First-principles data

[DFT-PBEsol] B diffusion along the Σ5 (210)[001] symmetric tilt grain boundary in bcc Mo (remark: the same calculation in r2SCAN missed its lab check; may depend on the cell's width): ΔE(B_i) relative to the most stable B state there = 0.06 eV